Simulation summary

ZnO (zinc monoxide), oxygen divacancy, charge +1, spin 1/2, about C1 symmetry, nucleus: Zn with 3 O at 1.95 to 1.97 Å, 5.58 Å from the atom with the most spin / DD-PBE0 on HSE06 geometries (remark: this charge is never the stable one; the isotropic part lacks core polarization) / isotropic ⁶⁷Zn hyperfine coupling a 34.4 MHz / axial ⁶⁷Zn hyperfine coupling b (A∥ = a + 2b) 1.54 MHz
monoclinic InGaZnO₄ (indium gallium zinc oxide) in P2/m, #10, N interstitial defect, Ga and Zn ordered in rows, charge +2, spin 1/2, about Cs symmetry, nucleus: Zn with 3 O at 1.94 to 1.96 Å, 2.99 Å from the atom with the most spin, mean of 2 alike / hybrid DFT (HSE06) (remark: the isotropic part lacks core polarization) / isotropic ⁶⁷Zn hyperfine coupling a 5.64 MHz / axial ⁶⁷Zn hyperfine coupling b (A∥ = a + 2b) 0.51 MHz